DFT-HSE06 gives a Si atom (bonded to 4 N at 1.70 to 1.75 Å; 2.8 Å from the defect's centre; 6.2 Å into the amorphous Si3N4 from the other interface) at interstitial Si (charge +2; 6.8 Å into the amorphous Si3N4 from the interface) in a stack of SiO2 on Si3N4 (remark: one small model of the interface; includes a wider rearrangement of the stack; a bond of the stack has broken) an IAO partial charge on Si in the ground state of 1.46 e.

DFT-HSE06 gives a Si atom (bonded to 1 H at 1.55 Å, 2 Si at 2.36 to 2.38 Å and 1 P at 2.37 Å; bonded to the added H and P; 1.3 Å into the Si0.75Ge0.25 from the Si0.75Ge0.25/SiO2 interface at the channel's upper face) at P on Si's site with added H (charge 0; 1.9 Å into the Si0.75Ge0.25 from the Si0.75Ge0.25/SiO2 interface at the channel's upper face) in a stack of HfO2/SiO2 bilayer on (001)-oriented Si0.75Ge0.25 epitaxially strained to the Si lattice (remark: one small model of the interface; the alloy is an ordered stand-in) an IAO partial charge on Si in the ground state of 0.03 e.

DFT-HSE06 gives a Si atom (bonded to 1 H at 1.53 Å, 1 O at 1.64 Å and 2 Si at 2.35 to 2.38 Å; 2.2 Å from the defect's centre; 1.0 Å into the Si from the interface) at a regular Si-Si bond with added F (charge 0; spin moment 1 μB; 0.9 Å into the Si from the interface) in a stack of Si(001) with an overlayer of Si4O5N2 (remark: one small model of the interface; a bond of the stack has broken) an IAO partial charge on Si in the ground state of 0.72 e.

DFT-HSE06 predicts that a Si atom (bonded to 3 C at 1.87 to 1.88 Å and 1 Si at 2.17 Å; bonded to the added Si; 1.9 Å into the 4H-SiC from the interface) at Si on C's site (charge 0; 3.7 Å into the 4H-SiC from the interface) in a stack of SiO2 layer on the 4H-SiC(11-20) surface (remark: one small model of the interface) has an IAO partial charge on Si in the ground state of 0.80 e.

DFT-HSE06 gives a Si atom (bonded to 3 O at 1.63 to 1.65 Å and 1 Si at 2.38 Å; 2.2 Å from the defect's centre; 0.1 Å into the amorphous SiO2 from the interface) at a Si vacancy (charge 0; 2.0 Å into the Si0.75Ge0.25 from the interface) in a stack of SiO2/Si0.75Ge0.25(001) strained to Si (remark: one small model of the interface; the alloy is an ordered stand-in; atoms move off their sites) an IAO partial charge on Si in the ground state of 1.47 e.

DFT-HSE06 predicts that a Si atom (bonded to 1 O at 1.64 Å and 2 Si at 2.33 to 2.34 Å; 0.0 Å from the defect's centre; 0.5 Å into the Si from the Si/SiO2 interface at the channel's lower face) at a Si dangling bond (backed by two Si and one O) (charge 0; spin moment 1 μB; 0.5 Å into the Si from the Si/SiO2 interface at the channel's lower face) in a stack of Hf0.5Zr0.5O2/SiO2/Si(001) (remark: one small model of the interface) has an IAO partial charge on Si in the ground state of 0.53 e.

DFT-HSE06 predicts that a Si atom (bonded to 4 Si at 2.34 to 2.38 Å; 2.7 Å from the defect's centre; 1.8 Å into the Si from the Si/SiO2 interface at the channel's upper face) at interstitial H (charge -1; 0.9 Å into the Si from the Si/SiO2 interface at the channel's upper face) in a stack of HfO2/SiO2/Si(001) (remark: one small model of the interface) has an IAO partial charge on Si in the ground state of -0.17 e.

DFT-HSE06 gives a Si atom (bonded to 4 Si at 2.36 to 2.42 Å; 2.4 Å from the defect's centre; 1.5 Å into the Si from the interface) at a Si vacancy (charge 0; 0.9 Å into the Si from the interface) in a stack of Si(111) with an overlayer of SiO2 (remark: one small model of the interface) an IAO partial charge on Si in the ground state of -0.20 e.